DFT results

We ran PBE on a Ge$_3$C(11$\bar{2}$0) slab (space group P3m1) (9.1 Å thick film) and found that its mean NN distance is 2.116 Å, its vertical distance between the film's topmost and bottommost nuclei is 8.661 Å and its shortest interatomic distance is 1.913 Å.

When the (001) facet of nickel indium antimonide (Ni$_3$In$_2$Sb$_2$) (space group C2/m) (10.3 Å thick film) is calculated with PBE, the mean NN distance is 2.572 Å, the vertical distance between the film's topmost and bottommost nuclei is 8.509 Å and the shortest interatomic distance is 2.509 Å.

When the (100) facet of hafnium tungsten oxide (HfWO$_4$) (space group I$\bar{4}$m2) (8.1 Å thick film) is calculated with PBE, the mean NN distance is 1.962 Å, the vertical distance between the film's topmost and bottommost nuclei is 7.229 Å and the shortest interatomic distance is 1.876 Å.

When the (100) facet of Pd-Ni-Al-Bi compound PdNiAlBi (space group Pmn2$_1$) (6.3 Å thick film) is calculated with PBE, the mean NN distance is 2.515 Å, the vertical distance between the film's topmost and bottommost nuclei is 4.885 Å and the shortest interatomic distance is 2.408 Å.

When the (100) facet of magnesium gallium nitride (MgGaN) (space group P4/nmm) (7.9 Å thick film) is calculated with PBEsol, the mean NN distance is 1.931 Å, the vertical distance between the film's topmost and bottommost nuclei is 6.744 Å and the shortest interatomic distance is 1.797 Å.

We ran PBE+D3(BJ) on an atomically thin sheet of indium(II) selenide (space group R3m) (2-layer stack) and found that its mean NN distance is 2.656 Å, its thickness t measured between outermost atomic centres is 13.70 Å and its average interlayer spacing is 8.323 Å.

We ran PBEsol on the (11-20) surface of MgAl7 (space group R-3m) (5.8 Å film) and found that its mean NN distance is 2.790 Å, its vertical distance between the film's topmost and bottommost nuclei is 4.856 Å and its shortest interatomic distance is 2.757 Å.

We ran PBEsol on a Cd$_2$AsI(11$\bar{2}$0) slab (space group R3m) (4.5 Å thick film) and found that its mean NN distance is 2.608 Å, its vertical distance between the film's topmost and bottommost nuclei is 3.232 Å and its shortest interatomic distance is 2.526 Å.

We ran PBEsol on the (010) facet of Cu-Al compound CuAl$_3$ (space group R$\bar{3}$m) (4.2 Å thick film) and found that its mean NN distance is 2.622 Å, its vertical distance between the film's topmost and bottommost nuclei is 2.866 Å and its shortest interatomic distance is 2.441 Å.

We ran PBEsol on the (11$\bar{2}$0) facet of lutetium yttrium oxide (LuYO$_3$) (space group P3m1) (7.2 Å thick film) and found that its mean NN distance is 2.122 Å, its vertical distance between the film's topmost and bottommost nuclei is 5.689 Å and its shortest interatomic distance is 2.046 Å.

When the (11-20) surface of LuLa (space group P-6m2) (5.3 Å film) is calculated with PBEsol, the mean NN distance is 3.330 Å, the vertical distance between the film's topmost and bottommost nuclei is 3.654 Å and the shortest interatomic distance is 3.257 Å.

We ran PBEsol on the (001) surface of NiAu (space group C2/m) (8.6 Å film) and found that its mean NN distance is 2.517 Å, its vertical distance between the film's topmost and bottommost nuclei is 7.048 Å and its shortest interatomic distance is 2.426 Å.